Calculated properties

Calculations on Co(SO4)F [P-1] with r2SCAN+U+rVV10 yield a calculated VBM–CBM gap of 1.47 eV.
Calculations on ThHf2Fe9 [R-3m] with r2SCAN yield a calculated VBM–CBM gap of 0.00 eV.
With HSE06, we obtain for SrAg2F4 [P4/nmm] a calculated VBM–CBM gap of 2.57 eV.
With HSE06, we obtain for Na2SnOsO6 [C2/m] a calculated VBM–CBM gap of 0.00 eV.
With HSE06, we obtain for Cs7KTl4Mn4Br12Cl12 [Cm] a calculated VBM–CBM gap of 0.71 eV.
With GW (G0W0@r2SCAN), we obtain for quartz-type boron orthophosphate a calculated VBM–CBM gap of 11.04 eV.
With HSE06, we obtain for Ca2Al5F19 [P2_1/m] a calculated VBM–CBM gap of 9.30 eV.
With HSE06+D3, we obtain for Cd4GeTe2Se4 [Cc] a calculated VBM–CBM gap of 1.89 eV.